DFT results

formula, symmetry, method, remark, net magnetic moment μ [μ_B/atom]
LiGdHfO4, I-4m2, r2SCAN, -, 0.0
Be6Al2O9, P31m, HSE06, -, 0.0
Au1 Fe1 Pd6, Fm-3m, r2SCAN, -, 0.7
MnAl4, Im-3m, r2SCAN, -, 0.0
Co1 Ga2 Pt1 Te6, P-3m1, r²SCAN+rVV10, the magnetic order is undecided, 0.0
Ca2MgO3, Imm2, r2SCAN, -, 0.0
Mg1 O4 Ti3, Cm, r²SCAN+U, the magnetic order is undecided, 0.1
Al1 S1, P63/mmc, r2SCAN, -, 0.0
O4 V3, I41/amd, HSE06, -, 0.0
Sc2 Te3, R-3c, r2SCAN, -, 0.0
FeCoCu2Be3, I4mm, r2SCAN, the magnetic order is undecided, 0.6
HgCdSi2P4, I-4, r²SCAN+rVV10, -, 0.0
Pa2Ti2Sn4O13, P1, r2SCAN, -, 0.0
As4 Fe1 O1 Y4, P-4m2, r²SCAN+rVV10, -, 0.0
Li1 O3 Tc1, R3c, r2SCAN, -, 0.0
spinel MgSc2Se4, -, r²SCAN+rVV10, -, 0.0
Cr5 Si3, F222, r2SCAN, -, 0.0
B2 Be2 Mn1 Zr1, P-3m1, r2SCAN, -, 0.4
LaAuRuO4, Pmc21, r2SCAN, -, 0.0
Cu5InTe4, P1, r²SCAN+rVV10, -, 0.0
Tl2Cu2SiTe4, Ibam, r²SCAN+rVV10, -, 0.0
NbCo, R-3m, r2SCAN, the magnetic order is undecided, 0.3
Co1 Mn1 O4 Ti1, Imma, r²SCAN+U, -, 0.3
LiMnSb, P4/nmm, r²SCAN+rVV10, -, 0.0
CaLa2IrO6, P-1, r2SCAN, -, 0.0
Ge2 Mg1 Mn2 Zn1, P4mm, r2SCAN, -, 0.0
Fe8S7Cl, P4mm, r2SCAN, the magnetic order is undecided, 0.0
O6 S1 Sr3, P21/c, r2SCAN, -, 0.0
O3 Tc1, Pm-3m, r2SCAN, -, 0.0
In1 O6 Rh1 V1, Cmcm, r2SCAN, the magnetic order is undecided, 0.0
Ca1 Co1 Cr1 Se6 W1, P-31c, r2SCAN, the magnetic order is undecided, 0.1
AuWSe3, P-3m1, r²SCAN+rVV10, -, 0.0